Computed values

CaGaMgO6Ta (#7) was studied in r2SCAN, where its magnetic moment per atom equals 0.00 μ_B/atom. Within r2SCAN, As3Be2Ge2P (#5) is found to have a magnetic moment per atom of 0.00 μ_B/atom. Bi2Ni3S2 (#12) was studied in r2SCAN+rVV10, where its magnetic moment per atom equals 0.00 μ_B/atom. O4OsRb (#60) was studied in r2SCAN+rVV10, where its magnetic moment per atom equals 0.00 μ_B/atom. Within r2SCAN, BPd4 (#6) is found to have a magnetic moment per atom of 0.00 μ_B/atom. Within HSE06, AgInS4Zn2 (#82) is found to have a magnetic moment per atom of 0.00 μ_B/atom. Rb2CdSnTe4 (I-42m) was studied in r2SCAN+rVV10, where its magnetic moment per atom equals 0.00 μ_B/atom. Within r2SCAN, BN3Zn3 (#194) is found to have a magnetic moment per atom of 0.00 μ_B/atom. Within r2SCAN, BaTiF6 (R-3m) is found to have a magnetic moment per atom of 0.00 μ_B/atom. Within r2SCAN+U, O10P2TiW (#31) is found to have a magnetic moment per atom of 0.00 μ_B/atom. Co8Cu6Ni (#164) was studied in r2SCAN (remark: the magnetic order is undecided), where its magnetic moment per atom equals 1.02 μ_B/atom. MgO2Zn (#156) was studied in r2SCAN, where its magnetic moment per atom equals 0.00 μ_B/atom. CdCu2SeSnTe3 (#8) was studied in r2SCANh, where its magnetic moment per atom equals 0.00 μ_B/atom. Within r2SCAN, N3Ti2V (#12) is found to have a magnetic moment per atom of 0.00 μ_B/atom. Within r2SCAN, Zr3AlC2 MAX phase (P63/mmc) is found to have a magnetic moment per atom of 0.00 μ_B/atom. CNTi2 (#141) was studied in r2SCAN, where its magnetic moment per atom equals 0.00 μ_B/atom.